DFT results

[DFT (LDA)] R-type GaSe bilayer shifted halfway from AbbA BccB to AbbA CaaC stacking, sites lettered from the bottom, anions in capitals, doped by two symmetric gates, carriers at 300 K, atoms held fixed (remark: not checked against measurements): electronic free energy relative to AbbA BccB stacking with 3×10¹³ holes per cm² = 15.50 meV per unit cell, electronic free energy relative to AbbA BccB stacking with 1×10¹³ holes per cm² = 15.01 meV per unit cell, electronic free energy relative to AbbA BccB stacking with 0.3×10¹³ holes per cm² = 14.76 meV per unit cell, electronic free energy relative to AbbA BccB stacking with no carriers = 14.64 meV per unit cell, electronic free energy relative to AbbA BccB stacking with 0.3×10¹³ electrons per cm² = 14.66 meV per unit cell, electronic free energy relative to AbbA BccB stacking with 1×10¹³ electrons per cm² = 14.75 meV per unit cell